Simulation summary

According to transition-state theory on rev-vdW-DF2//r2SCAN+rVV10 (no better than guessing on published processes), the initial uptake of WF6 after the inhibitor butanethiol (100 Pa; a full layer wherever it stays) on bare TiN(100) versus amorphous SiO2 with 4.1 OH per nm² (precursor at 10 Pa) (remark: this method missed its lab check on sticking probabilities; first steps on ideal surfaces, not a film's selectivity; one patch of a glass that a learned potential made; the limits are for a further step that takes 1 s or no time; the slab has a lower form; this approach missed its lab check on selectivity; uptake on TiN(100) may be too high) has a lower limit of log10 of the uptake rate on TiN(100) over that on SiO2 at 250 °C of -15.7, a lower limit of log10 of the uptake rate on TiN(100) over that on SiO2 at 400 °C of -13.8, a lower limit of log10 of the uptake rate on TiN(100) over that on SiO2 at 550 °C of -13.5, an upper bound of the log10 uptake-rate ratio of TiN(100) to SiO2 at 250 °C of -14.0, an upper bound of the log10 uptake-rate ratio of TiN(100) to SiO2 at 400 °C of -10.8 and an upper bound of the log10 uptake-rate ratio of TiN(100) to SiO2 at 550 °C of -8.8.